Simulation summary

r2SCAN with HSE06 band edges run on tetragonal perovskite PbTiO3, Se_{O} center, at the 1b Wyckoff position with 1 Ti nearest neighbours, average distance 1.76 Å (remark: an unsure finite-size correction; such peaks were too low in GaN) finished: luminescence band maximum for radiative capture of an electron by the defect with charge +6 = 1.76 eV
r2SCAN+rVV10 with HSE06 band edges run on 2H-MoTe2 (space group P63/mmc), Li on Mo's site (remark: such peaks were too low in GaN) finished: luminescence band maximum for radiative capture of an electron by the defect with charge 0 = 0.64 eV